DFT results

ZrAgZn2 (#63) | HSEsol | electronic DOS in a window of about ±0.4 eV centered on the Fermi energy: 0.405 states/eV per atom
D03 Fe3Ga, Ni substitutional on Ga (NiGa), 25% Ni-doped | hybrid DFT (HSE06) | electronic DOS in a window of about ±0.4 eV centered on the Fermi energy: 0.349 states/eV per atom | DOS spin polarization near E_F: -33.21 % | net magnetic moment of the simulation cell (spin only): 36.41 μB | maximum site-projected spin moment: 3.227 μB
BaZrP2 (#166), neutral Zr vacancy (VZr), 28-atom simulation cell | hybrid DFT (HSE06) (remark: doubtful: the average over energy may be far from the value at the Fermi level itself, and can even change the other way) | electronic DOS in a window of about ±0.4 eV centered on the Fermi energy: 0.402 states/eV per atom
Hf3C2Si (#194), Mo substitutional on Hf (MoHf) (3-fold site), on 1 of 18 sublattice sites | hybrid DFT (HSE06) | electronic DOS in a window of about ±0.4 eV centered on the Fermi energy: 0.238 states/eV per atom